Mo(PF3) adsorbed on Si-terminated tetragonal MoSi2(112) / rev-vdW-DF2 (remark: this method missed its lab check) / formation energy (against Mo(s), HF(g), PH3(g) and H2(g)): -2.31 eV
CH3CHCHCH2 adsorbed on Ru(10-15) / r2SCAN+rVV10//rev-vdW-DF2 (remark: the same calculation in rev-vdW-DF2 missed its lab check) / formation energy (against CH4(g) and H2(g)): 1.70 eV
NH2N adsorbed on Mo(321) / r2SCAN+rVV10//rev-vdW-DF2 (remark: the same calculation in rev-vdW-DF2 missed its lab check) / formation energy (against NH3(g) and H2(g)): -0.19 eV
CH3C(O)O adsorbed on O-precovered Ir(111) with 9.7 O atoms per nm², 1.03 nm² cell / r2SCAN+rVV10//rev-vdW-DF2 (remark: the same calculation in rev-vdW-DF2 missed its lab check on clean surfaces; the layer rearranges into a higher form than its reference, and a lower one may exist; the search may have missed a lower arrangement of the layer) / formation energy (against CH4(g), H2O(g) and H2(g)): 2.14 eV / change in adsorption energy from the clean surface (positive if weaker): 0.72 eV
F interstitial in amorphous InGaZnO4 (cooling rate 3 K/ps), mean over sites, Fermi level at the conduction band minimum, against ½F2 / DFT (r2SCAN) (remark: a learned potential made the glass; not checked against measurements) / formation energy (charge -1): -3.04 eV
HCO(ads) on CH2CHCH2-precovered Rh(111) with a CH2CHCH2 areal density of 3.0 × 10^14 cm⁻², 1.01 nm² cell / RPBE//rev-vdW-DF2 (remark: the same calculation in rev-vdW-DF2 missed its lab check on clean surfaces) / formation energy (against CH4(g), H2O(g) and H2(g)): 2.14 eV
self-trapped holes (a peroxide at charge +2) in amorphous In-Ga-Zn oxide (In:Ga:Zn = 3:2:1), on atoms within a few Å of an O site at the top of the valence band, originally bonded to Zn at 1.90 Å, In at 2.08 Å, In at 2.10 Å, Fermi level at the conduction band minimum, against the perfect film / HISS (remark: a learned potential made the glass; not checked against measurements, and a related check on crystals missed; a single hole may be bound too weakly; one site in one model) / formation energy (charge +1): 2.11 eV
SiCl2I adsorbed on Si-terminated NiSi2(111) / rev-vdW-DF2 (remark: this method missed its lab check) / formation energy (against HCl(g), SiH4(g), HI(g) and H2(g)): -3.32 eV
cyclo[C(CH2CH3)(SiCl)CHCHCHCH] adsorbed on Ni/Si-terminated NiSi(010) (axes b < a < c) / RPBE//rev-vdW-DF2 (remark: the same calculation in rev-vdW-DF2 missed its lab check) / formation energy (against CH4(g), SiH4(g), HCl(g) and H2(g)): 6.69 eV
fluorine substituting for oxygen in amorphous indium gallium oxide with In:Ga = 1:5, at an O site originally bonded to Ga at 1.89 Å, Ga at 1.93 Å, Ga at 2.06 Å, Ga at 2.28 Å, Fermi level at the conduction band minimum, against ½F2 and ½O2 / DFT (r2SCAN) (remark: a learned potential made the glass; not checked against measurements; one site in one model; includes a lasting rearrangement of the glass) / formation energy (charge +1): -1.19 eV
Ti(N(CH3)2)Cp adsorbed on Si/Ti-terminated C54-TiSi2(131) (axes a < b < c) / r2SCAN+rVV10//rev-vdW-DF2 (remark: the same calculation in rev-vdW-DF2 missed its lab check) / formation energy (against Ti(s), CH4(g), NH3(g) and H2(g)): 3.92 eV
interstitial H near the a-HfO2/a-In2O3 interface, 0.9 Å into the amorphous HfO2 from interface 2, bonded to 1 O at charge +1, bonded to 2 In at charge -1, Fermi level at the VBM of amorphous In2O3, against H2 molecules / DFT (r2SCAN) (remark: one site in one model; not checked against measurements) / formation energy (charge -1): 3.41 eV